{"formula": "Y2Pd12As7", "sg": "P-3", "xc": "r2SCAN meta-GGA", "(ρλ)_max (worst transport axis) [×10⁻¹⁶ Ω m²]": 32.2}
{"formula": "monoclinic ThRuIn", "sg": "C2/m", "xc": "r2SCAN meta-GGA", "Th 6d electron count per atom (filled states)": 2.6, "Th 6d-band center vs. E_F (occupied states) [eV]": -2.53, "Th 5f electron count per atom (filled states)": 0.6, "Th 5f-band center vs. E_F (occupied states) [eV]": -1.73, "Ru 4d electron count per atom (filled states)": 7.3, "Ru 4d-band center vs. E_F (occupied states) [eV]": -2.34}
{"formula": "orthorhombic Ba₃Ag₈Zn₃", "sg": "Immm", "xc": "r2SCAN meta-GGA", "imaginary dielectric function ε_2 (interband only) at 0.5 eV": 77, "imaginary dielectric function ε_2 (interband only) at 0.75 eV": 55, "imaginary dielectric function ε_2 (interband only) at 1 eV": 38, "imaginary dielectric function ε_2 (interband only) at 1.25 eV": 29, "imaginary dielectric function ε_2 (interband only) at 1.5 eV": 22, "imaginary dielectric function ε_2 (interband only) at 2 eV": 14}
{"formula": "monoclinic MnFeBr₄", "sg": "C2/m", "xc": "HSE06 hybrid DFT", "computed band gap E_g [eV]": 3.19}
{"formula": "monoclinic K₂BaThSe₄", "sg": "P2/m", "xc": "r²SCAN+rVV10", "distance to the convex hull [meV/atom]": 29, "cohesive energy E_c [eV/atom]": 4.61, "density [g/cm3]": 4.77, "heat of formation with spin-orbit effects included [eV/atom]": -1.958}
{"formula": "trigonal Mg₃InGa₈", "sg": "P3m1", "xc": "r2SCAN meta-GGA", "Ga–Ga nearest-neighbor distance [Å]": 2.64, "shortest Mg–In distance [Å]": 2.96, "shortest Mg–Ga distance [Å]": 2.97}
{"formula": "KMgNiIO6", "sg": "P312", "xc": "r2SCAN meta-GGA", "distance to the convex hull [meV/atom]": 11, "cohesive energy E_c [eV/atom]": 3.92, "density [g/cm3]": 3.79, "heat of formation with spin-orbit effects included [eV/atom]": -1.364}
{"formula": "tetragonal K₂FeP₂O₇", "sg": "P-42₁m", "xc": "r²SCAN+U", "electric field gradient (EFG) V_zz at potassium nuclei [×10²¹ V/m²]": 1.29, "EFG asymmetry parameter η at the K site": 0.47, "absolute value of eQV_zz/h at the potassium nucleus [MHz]": 1.88, "highest ν_NQR(K) [MHz]": 0.972, "electric field gradient (EFG) V_zz at iron nuclei [×10²¹ V/m²]": -12.3, "EFG asymmetry parameter η at the Fe site": 0.00}